Formula & Space group & Case & Method & Remark & Result \\
\hline
BiS$_{4}$Tl$_{2}$Y & P2/m & - & AM05 & - & incompressibility 46 GPa \\
L12 Co$_{3}$Ta & Pm$\bar{3}$m & - & DFT (LDA) & - & electronic DOS in a window of about ±0.2 eV centered on the Fermi energy 0.968 states/eV per atom; average Fermi velocity 2.607 10⁵ m/s \\
CsHgInSe$_{2}$ & Cmme & - & hybrid DFT (HSE06) & doubtful: it includes the strain energy of another functional's geometry & formation energy per atom -0.51 eV per atom \\
Ba$_{2}$IrO$_{4}$ & P2/m & - & hybrid DFT (HSE06) & - & volume 19.1 A^3/atom \\
Hf$_{2}$NiPtSi$_{4}$ & Pm & ε$_{biax}$ = +1.5% in the (001) plane & WC & - & electronic DOS in a window of about ±0.2 eV centered on the Fermi energy 0.303 states/eV per atom \\
Co$_{5}$W & P$\bar{6}$2m & - & DFT (PBEsol) & - & theoretical energy gap 0.00 eV \\
C$_{5}$TiV$_{4}$ & R$\bar{3}$m & at p = 3 GPa & DFT (r2SCAN) & - & volume 9.0 A^3/atom \\
Fe5RhCu2 & I4/mmm & - & DFT (PBEsol) & - & electronic DOS in a window of about ±0.2 eV centered on the Fermi energy 0.919 states/eV per atom; largest on-site spin moment 2.588 Bohr magnetons \\
CrGa$_{3}$ & I4/mmm & - & PET-OMat-S (machine-learned potential) & not the ground state & G$_{VRH}$ 30.47 GPa; Young's modulus (Voigt–Reuss–Hill average) 80.60 GPa; C$_{11}$ 133.8 GPa; C$_{12}$ 53.89 GPa; C$_{13}$ 49.01 GPa; C$_{33}$ 112.5 GPa \\
Bi2PbO5 & Cmc21 & - & MACE-MPA-0 (machine-learned potential) & - & G$_{VRH}$ 26.28 GPa; Young's modulus (Voigt–Reuss–Hill average) 62.57 GPa; polycrystalline Poisson's ratio ν (Hill average) 0.191; longitudinal sound velocity v$_{l}$ (polycrystalline) 2.822 km s⁻¹; speed of sound (shear waves, polycrystal) 1.745 km s⁻¹; Debye temperature Θ$_{D}$ from the average sound velocity 223.0 K \\
AgGaSr$_{2}$ & R3m & - & PET-OMat-S (machine-learned potential) & - & incompressibility 20 GPa \\
Ga$_{4}$HgInTe$_{8}$ & P$\bar{4}$2m & - & DFT (PBEsol) & - & electronic DOS in a window of about ±0.4 eV centered on the Fermi energy 0.353 states/eV per atom \\
Ag$_{2}$Rb$_{2}$Se$_{4}$Zr & C222 & - & TASK & - & onset of the high-absorption region (α ≥ 10/μm) 3.496 eV; R(589 nm) 14.52 %; index of refraction at 589 nm 2.231; k (589 nm) 0.000; index of refraction at 193 nm 1.851; k (193 nm) 0.784 \\
ordered SbTeSe$_{0.75}$S$_{0.25}$ & P1 & -3% axial strain in the [010] direction & DFT (PBEsol) & - & lattice parameter b 7.362 Å; density ρ 6.206 g cm⁻³; mean nearest-neighbor separation 2.671 Å; mean ε$_{trans}$ 0.401 % \\
CCrNNb & P4/mmm & - & DFT (r2SCAN) & - & electronic DOS in a window of about ±0.4 eV centered on the Fermi energy 0.337 states/eV per atom; largest on-site spin moment 2.798 Bohr magnetons \\
Ge$_{3}$SeTe$_{2}$ & Pmmn & ε$_{biax}$ = -1% in the (100) plane & DFT (PBEsol) & - & volume 24.1 A^3/atom \\